Simulation summary

At the rev-vdW-DF2 level, Sn2Sb4S3Te5 in Pm shows a cell volume per atom of 29.8 Å³/atom. According to r2SCAN+D4, a (110) slab of MgZnO2 in P4/mmm (17.0-Å-thick slab) has a surface energy γ of 1.11 J m-2. At the SevenNet-l3i5+D3(BJ) (machine-learned potential) level, In2GaSe2S in Cm shows a Hill shear modulus of 11.35 GPa and an E_Hill of 30.20 GPa. According to PBEsol, L10 NiPt has an a-axis lattice constant of 2.681 Å, a lattice constant c of 3.566 Å, a crystal density of 16.44 g/cm³, a mean nearest-neighbour (NN) spacing of 2.603 Å and a minimum atomic pair distance r_min of 2.603 Å. According to PBE, CuPt in P4/mmm (remark: doubtful) has an average DOS within approximately ±0.2 eV of the Fermi level of 0.895 states/eV per atom. According to PBE, a (100) slab of Pd2GeSi in Pmn21 (5.1-Å-thick slab) has an average DOS within approximately ±0.2 eV of the Fermi level of 0.369 states/eV per atom. According to HSE06@PBE, an atomically thin sheet of WMoO6 in Pmn21 (1L) has a calculated direct band gap of 3.704 eV. At the PBE level, a neutral silicon vacancy (site 4 of 10) in Ge2Si5 in R3m (Ge-rich case, periodic cell with 42 atoms) (remark: doubtful: it includes the strain energy of another functional's geometry) shows a ΔE_f of 3.01 eV. At the PET-OMAD-S (machine-learned potential) level, Ga6P3SbAs2 in C2 shows a Hill shear modulus of 39.57 GPa, an E_Hill of 99.40 GPa, a Γ-point frequency of the computational cell's topmost phonon branch of 343.7 cm^-1, an energy relative to the composition-weighted average of Ga2PSb and Ga2PAs in their P-4m2 forms of 3.509 meV/atom, a Voigt-Reuss-Hill Poisson ratio ν_VRH of 0.256 and an estimated Vickers hardness (empirical correlation) of 5.976 GPa. At the PBE level, a (010) slab of CoAgSn2 in Pmn21 (6.9-Å-thick slab) shows a surface energy γ of 0.58 J m-2. At the PBEsol level, the (100) surface of CaCdF4 in C2/m (12.5 Å film) shows a surface energy γ of 0.40 J m-2. At the SevenNet-0 (machine-learned potential) level, a (11-20) slab of Si2CGe in P3m1 (5.2-Å-thick slab) shows a surface energy γ of 0.88 J m-2. According to PBEsol, Zn2TeSe in P-4m2 has a calculated width of the largest electronic gap close to E_F of 0.916 eV and a calculated ε(lowest unoccupied) − ε(highest occupied) of 0.916 eV. Experimentally, ZnSe0.5Te0.5 (alloy, F-43m) has a band gap of 2.12 eV. At the PBE level, Sc2InAlO6 in R3 shows a calculated width of the largest electronic gap close to E_F of 3.889 eV and a calculated ε(lowest unoccupied) − ε(highest occupied) of 3.889 eV. At the PBEsol level, a (111) slab of L12 Pd3Fe (4.4-Å-thick slab) shows a mean nearest-neighbour (NN) spacing of 2.552 Å, a slab thickness between the outermost nuclei of 2.234 Å and a minimum atomic pair distance r_min of 2.552 Å. At the PBE level, a neutral gallium vacancy in GaAlP2 in R3m (cell size N_atoms = 28) (remark: doubtful: the moment doesn't fit the electron count, so bands are partly filled on this k-mesh) shows a M_tot per cell of 1.222 μ_B and a largest on-site spin moment of 0.167 μ_B. According to PBEsol, a (110) slab of alpha-Fe (17.7-Å-thick slab) has a surface energy γ of 2.87 J m-2. When Fe (δ, Im-3m) is measured, the mean surface energy is 2.08 J/m² (at the melting point). At the PBEsol level, a (10-10) slab of O1-LiTiS2 (8.8-Å-thick slab) shows an electron work function of 4.77 eV. At the PBE level, a (10-10) slab of WTiN2 in P-3m1 (7.3-Å-thick slab) shows an average DOS within approximately ±0.2 eV of the Fermi level of 0.523 states/eV per atom. At the PBE level, a (010) slab of MoMn in Cmmm (10.6-Å-thick slab) (remark: doubtful) shows an electron work function of 4.19 eV. At the LDA level, a neutral Li-on-Co antisite in LiAlCo4Se8 in F-43m (28-atom cell, from the pure elements) (remark: doubtful: it includes the strain energy of another functional's geometry) shows a ΔE_f of -0.10 eV. At the r²SCAN level, a neutral aluminum-on-arsenic antisite defect (site 6 of 6) in In2Ga3AlAs6 in P1 (cell size N_atoms = 24) shows an average displacement of first-nearest-neighbor atoms away from the defect site of 0.051 Å and a maximum atomic displacement in the host lattice of 0.111 Å. According to PBE, ZrTi2V2N5 in Immm has a cell volume per atom of 9.8 Å³/atom. According to PBE+D3(BJ), Ta2O3Se in P3m1 has an average DOS within approximately ±0.4 eV of the Fermi level of 0.694 states/eV per atom.